3C-SiC, C–vacancy complex (C<sub>Si</sub>–V<sub>Si</sub>), 3C phase, -1 charge state, spin-3/2 state, near-Cs symmetry
functional: DD-PBE0 on HSE06 geometries
net spin on all the C atoms: 2.85 electrons
net spin on all the Si atoms: 0.15 electrons